Ta5W2 (R-3m) / PET-OMAD-S (machine-learned potential) / C44: 40.91 GPa / Voigt-Reuss-Hill Poisson ratio ν_VRH: 0.402 / polycrystalline P-wave velocity: 3.801 km/s / transverse elastic wave velocity in the polycrystal: 1.541 km/s / Debye temperature from elastic wave velocities: 202.0 K